- Ti3S (space group R-3c): DFT-PBEsol atomic volume 16.6 Å³ per atom
- Mn3V6Ti2Hf (space group Immm, orthorhombic), -2.4% biaxial strain in the (001) plane: DFT-r2SCAN longest Ti–neighbour distance in the first coordination sphere 3.054 angstrom, (001) out-of-plane strain 1.954 %
- Al3Ga4NP6 (space group R3m, rhombohedral): r2SCAN+rVV10 atomic volume 18.8 Å³ per atom
- LiHfPdIn (space group F-43m): DFT-PBEsol atomic volume 16.7 Å³ per atom
- Ni6BSn2 (space group Fm-3m, cubic): PET-OMat-S (machine-learned potential) ΔHf -0.24 eV per atom
- PbCuSeTe (space group Pmn21, orthorhombic): DFT (LDA) mean density of states in a window of roughly ±0.2 eV centred on EF 0.492 states/eV per atom
- K3PS3 (space group R3m, rhombohedral): GW (G₀W₀@LDA) computed bandgap energy 4.38 eV
- Co3Ru3WTa (space group P4mm, tetragonal): DFT-HSE06 mean density of states in a window of roughly ±0.2 eV centred on EF 0.364 states/eV per atom